compound; space group; system; method; remark; result
Zr4MoGa3; I4/mcm; -; r²SCAN; -; density of states within about 0.4 eV of the Fermi level 0.865 states/eV per atom
La4CuO7; C2/m; -; r²SCAN; -; density of states within about 0.4 eV of the Fermi level 0.063 states/eV per atom
FeSbO4; I41md; ISPIN = 1; GGA-PBEsol; -; "density of states within about 0.4 eV of the Fermi level 0.600 states/eV per atom; energy relative to the ferromagnetic start 203.8 meV per Fe atom"
Nb2NiAl3; P63/mmc; -1.2% isotropic strain within the (10-10) plane; AM05; -; density of states within about 0.4 eV of the Fermi level 0.481 states/eV per atom
ordered Ta0.25Nb0.75S2; Imm2; -; optB88-vdW; -; density of states within about 0.4 eV of the Fermi level 0.693 states/eV per atom
WCoPt2; I4/mmm; spins antiparallel between neighbouring (110) planes; GGA-PBEsol; doubtful: the average over energy may be far from the value at the Fermi level itself, and can even change the other way; density of states within about 0.4 eV of the Fermi level 1.052 states/eV per atom
Mn4Ru8SbAs3; Pm-3m; uniaxial strain ε = -0.75% along [001]; r²SCAN; -; "density of states within about 0.4 eV of the Fermi level 0.516 states/eV per atom; spin polarisation near the Fermi level 88.29 %; largest spin moment on one atom 3.719 μB; energy relative to the unstrained cell 0.635 meV/atom; uniaxial stress, positive in tension -1.901 GPa"
UCoAl4; P-62m; uniaxial strain ε = +3% along [0001]; r²SCAN; doubtful; "density of states within about 0.4 eV of the Fermi level 0.605 states/eV per atom; spin polarisation near the Fermi level 29.78 %; largest spin moment on one atom 2.022 μB; energy relative to the unstrained cell 7.588 meV/atom; uniaxial stress, positive in tension 4.984 GPa"